Simulation summary

Crystal & Space group & Case & Theory & S (AMSET, n_e = 10¹⁹ cm⁻³, T = 600 K) [uV/K] & Maximum n-type power factor at 600 K (AMSET) [μW/(cm K²)] & AMSET power factor at 600 K and optimal electron doping along the most favourable axis [μW/(cm K²)] & n-type power factor anisotropy at 600 K (AMSET, best-axis peak over worst-axis value at the same doping) & Peak dimensionless figure of merit for electron carriers at 600 K with an assumed phonon thermal conductivity κ_ph \\
\hline
Cu₃Ga₃Hg₂Si₄Te₁₆ & P4̄, tetragonal & temperature: 600, bands: hse06, carriers: electrons, doping: 19 & AMSET without the carriers' screening of phonons (r2SCAN's bands fitted to HSE06's, with spin-orbit coupling) & -262 & 9.8 & 11.4 & 1.8 & 0.40 \\
2H-WTe2 & P63/mmc & temperature: 600, bands: hse06, carriers: electrons, doping: 19 & AMSET without the carriers' screening of phonons (r2SCAN's bands fitted to HSE06's, with spin-orbit coupling) & -492 & 140.0 & 178.1 & 2.8 & 3.35 \\
I₂Zr & P6₃/mmc, hexagonal & temperature: 600, bands: hse06, carriers: electrons, doping: 19 & AMSET without the carriers' screening of phonons (r2SCAN's bands fitted to HSE06's, with spin-orbit coupling) & -464 & 76.8 & 77.4 & 1.0 & 2.37 \\
AsS₃Tl₃ & R3m, rhombohedral & temperature: 600, bands: hse06, carriers: electrons, doping: 19 & AMSET without the carriers' screening of phonons (r2SCAN's bands fitted to HSE06's, with spin-orbit coupling) & -419 & 11.8 & 22.6 & 3.6 & 0.48 \\
Ba₄Ga₁₂Ge₄P₆Zn & I4̄3m, cubic & temperature: 600, bands: hse06, carriers: electrons, doping: 19 & AMSET without the carriers' screening of phonons (r2SCAN's bands fitted to HSE06's, with spin-orbit coupling) & -421 & 28.1 & 28.1 & 1.0 & 0.99 \\
Bi₂Li₅MgSbSr & R3m, rhombohedral & temperature: 600, bands: hse06, carriers: electrons, doping: 19 & AMSET without the carriers' screening of phonons (r2SCAN's bands fitted to HSE06's, with spin-orbit coupling) & -440 & 25.1 & 36.2 & 12.4 & 0.96 \\
In₂Se₃ & C2, monoclinic & temperature: 600, bands: hse06, carriers: electrons, doping: 19 & AMSET without the carriers' screening of phonons (r2SCAN's bands fitted to HSE06's, with spin-orbit coupling) & -358 & 9.8 & 12.0 & 1.5 & 0.41 \\
orthorhombic SeSn & Pnma, orthorhombic & temperature: 600, bands: hse06, carriers: electrons, doping: 19 & AMSET without the carriers' screening of phonons (r2SCAN's bands fitted to HSE06's, with spin-orbit coupling) & -209 & 12.9 & 16.0 & 1.8 & 0.51 \\
BaSe₃ & P4̄2₁m, tetragonal & temperature: 600, bands: hse06, carriers: electrons, doping: 19 & AMSET without the carriers' screening of phonons (r2SCAN's bands fitted to HSE06's, with spin-orbit coupling) & -371 & 5.9 & 8.4 & 1.5 & 0.26 \\